Computed values

| Formula | System | Method | Remark | Result |
|---|---|---|---|---|
| Si(100)-(2×1) with Br-saturated dimers (1 Br on each dimer Si) | one impact of a neutral 35 eV Ar atom, incident along the normal, aimed at a point 0.1 Å from the middle of the widest gap between the top atoms, on a line that passes 1.90 Å from Si 1.2 Å below the top and 0.15 Å from Si 2.5 Å below the top, slab at 0 K, at the moment of the greatest force on the projectile | r2SCAN molecular dynamics | one trajectory, not a mean | force on the incident particle 43.7 eV/Å; d(projectile–nearest Si) 1.49 angstrom; projectile kinetic energy 10.35 eV |
| graphite cut parallel to the (0001) plane | one impact of a neutral 14 eV Ar atom, θ_i = 60° from the normal, impact parameters b_1 = 1.62 Å and b_2 = 0.99 Å (both top-layer C), T_s = 0 K, at F_max on the projectile | r2SCAN molecular dynamics | one trajectory, not a mean | force on the incident particle 7.3 eV/Å; d(projectile–nearest C) 2.22 angstrom; depth of the incident particle beneath the highest host atom (negative when above) -1.99 angstrom; projectile kinetic energy 10.74 eV |
| bare W(110) slab | one impact of a neutral 25 eV Ar atom, normal incidence, aimed 0.1 Å from the topmost W atom, impact parameters 0.10 Å to top-layer W and 1.48 Å to W lying 2.1 Å below the top, slab temperature 0 K, at maximum force on the projectile | r2SCAN molecular dynamics | one trajectory, not a mean | force on the incident particle 79.4 eV/Å; d(projectile–nearest W) 1.51 angstrom; depth of the incident particle beneath the highest host atom (negative when above) -1.45 angstrom; projectile kinetic energy 0.56 eV |
| bare Pt(111) slab | one impact of a neutral 4 eV Xe atom, θ_i = 45° from the normal, impact parameters b_1 = 1.17 Å and b_2 = 1.94 Å (both top-layer Pt), T_s = 0 K, at F_max on the projectile | r2SCAN molecular dynamics | one trajectory, not a mean | force on the incident particle 6.7 eV/Å; d(projectile–nearest Pt) 2.30 angstrom; depth of the incident particle beneath the highest host atom (negative when above) -2.00 angstrom; projectile kinetic energy 1.71 eV |